Calculations on TaMo4C [P4/nmm] with r²SCAN yield a ρ_calc of 11.25 g/cc, a decomposition energy ΔEd (compound minus competing phases) of -8 meV atom⁻¹, a cohesive energy per atom of 6.59 eV atom⁻¹ and a DOS at the Fermi level of 0.38 per eV per atom. With r²SCAN, we obtain for hexagonal Ba2SnGeO6 [P6_3/mmc, hexagonal] a cell volume per atom of 13.4 Å^3/atom.